Compound  Case  Theory  Remark  log10(r_net / s⁻¹) per site at 150 °C, competing reactions neglected  log10(r_net / s⁻¹) per site at 250 °C, competing reactions neglected  log10(r_net / s⁻¹) per site at 350 °C, competing reactions neglected
bare Ru(0001)  reaction [C4H9S]* + Ru(PhEt)(Et-chd) → [C4H9S]Ru(PhEt)* + Et-chd (Ru(PhEt)(Et-chd) = (1-ethyl-1,4-cyclohexadiene)(ethylbenzene)ruthenium) at a full inhibitor layer of butanethiol (bound by BuSH → C4H9S* + ½ H2; 5.7 per nm²), 1.57 nm² cell, gas at 10 Pa  transition-state theory on rev-vdW-DF2//r²SCAN+rVV10  not checked against measurements; from a constrained structure, not a true saddle; its electronic state is in doubt; the final products' energy is unknown; with estimated vibrations  -83.7  -67.8  -56.9